With RPBE, we obtain for H-doped Σ5 (210)[001] symmetric tilt grain boundary in fcc Rh (boundary loaded with 1.24 solute atoms per nm²) (remark: the same calculation in r2SCAN missed its lab check) a solute segregation energy from its most stable site in bulk Rh to the most favourable segregation site (negative for exothermic segregation) of -0.39 eV.